First-principles data

- MgO (Fm-3m), Ti on Mg's site next to a vacancy of Mg, charge +1, spin 1/2, about Cs symmetry, nucleus: Mg with 6 O at 2.01 to 2.23 Å, 2.23 Å from the atom with the most spin: r2SCAN on HSE06 geometries (remark: HSE06, which gave the structure, may spread the hole too far) C_Q(²⁵Mg) 3.95 MHz, Voronoi atomic spin population ρ 0.005 electrons
- tungsten oxide WO₃ (#14), Sr substituting for W, with the pure elements as reservoirs: r2SCAN with HSE06 band edges (remark: not converged with the cell's size; not checked against measurements) ΔH_f (E_F = E_VBM + E_g/2) 6.32 eV, stable charge state q at midgap E_F 0.00 e
- h-BN (#194), complex formed by Al substituting for B and antisite B on the N sublattice, at the measured lattice, charge +3, spin 1/2, about Cs symmetry, nucleus: B with 2 N at 1.40 to 1.43 Å, 3.01 Å from the atom with the most spin, mean of 2 alike: PBEsol on HSE06 geometries ¹¹B Fermi contact term A_iso -1.95 MHz, A_dip(¹¹B) (A∥ = A_iso + 2A_dip) 2.30 MHz, boron-11 quadrupole coupling constant (QCC) -3.28 MHz, Voronoi atomic spin population ρ 0.053 electrons
- Al(CH₃)I₂ on Al/Cu-terminated θ-CuAl₂(101): optB88-vdW//rev-vdW-DF2 (remark: the same calculation in rev-vdW-DF2 missed its lab check on binding energies; some starts fell apart, so it may be short-lived) adsorption free energy in the harmonic approximation at 200 °C and 10 Pa -0.35 eV, adsorption free energy in the harmonic approximation at 300 °C and 10 Pa -0.08 eV, adsorption free energy in the harmonic approximation at 400 °C and 10 Pa 0.18 eV